According to DD-r2SCANH, a substitutional oxygen impurity at the fluorine site (next to 1 Ga) in GaAg₂MgF₇ (Imma, no. 74) (1 in 28) (remark: doubtful) has a calculated maximum bandgap in the neighbourhood of the Fermi energy of 4.532 eV.
According to MS-B86bl, a neutral zirconium vacancy (12-fold site) in Co₄Zr₃Ge₂Si₂ (Immm, no. 71) (33-atom cell, from the pure elements) (remark: doubtful: it includes the strain energy of another functional's geometry) has a formation energy E_f of 4.68 eV.
At the HSE06 level, the AlCr₄ (110) surface (I4/m, no. 87) (9.0 Å film) shows a WF of 3.92 eV.
According to SCAN+rVV10, a substitutional zinc impurity at the indium site (12-fold site) in In₅AgY (P4/mmm, no. 123) (1 in 20) has an electronic density of states near the Fermi level (within about 0.4 eV) of 0.377 states/eV per atom.
At the r2SCAN+D3(BJ) level, SnTaZrSe₆ (Cm, no. 8) shows a volume of 24.9 Å^3/atom.
At the PET-OMat-S (machine-learned potential) level, CaSrSiGeN₂ (Pm, no. 6) shows a G_Hill of 41.05 GPa, a Hill Young's modulus EH of 103.8 GPa, a maximum zone-centre phonon frequency ω_max of the modelled cell of 851.3 cm⁻¹, a Poisson's ratio (Voigt–Reuss–Hill average) of 0.264, an aggregate compressional wave velocity VP of 5.531 km s⁻¹ and a S-wave velocity of the polycrystalline material of 3.132 km s⁻¹.
According to HSE06, a neutral gold vacancy in SnAuSb (P3m1, no. 156) (27-atom cell, from the pure elements) (remark: doubtful: it includes the strain energy of another functional's geometry) has a formation energy E_f of 0.62 eV.
At the r²SCAN level, Pt₆MoCr (P6̄m2, no. 187) shows an elastic Debye temperature θD of 294.7 K.
According to N12, the CuBaSb (112̄0) surface (P6₃/mmc, no. 194) (9.1 Å film) (remark: doubtful: it includes the strain energy of another functional's geometry) has a surface energy σ of 0.58 J m⁻².
According to MACE-MPA-0 (machine-learned potential), Cs₂HOCl (P2₁/m, no. 11) has a G_Hill of 5.63 GPa, a Hill Young's modulus EH of 14.70 GPa, a Poisson's ratio (Voigt–Reuss–Hill average) of 0.304, an aggregate compressional wave velocity VP of 2.380 km s⁻¹, a S-wave velocity of the polycrystalline material of 1.262 km s⁻¹ and an elastic Debye temperature θD of 135.3 K.
At the PBEsol level, a neutral Ba vacancy in BaLaCuS2Se (Cmcm) (36-atom cell, from the pure elements) (remark: doubtful) shows a formation energy E_f of 6.02 eV.
At the HSE06 level, the Ga₃NiCo₂ (101̄0) surface (P3̄m1, no. 164) (7.0 Å film) shows a calculated bandgap of 0.00 eV.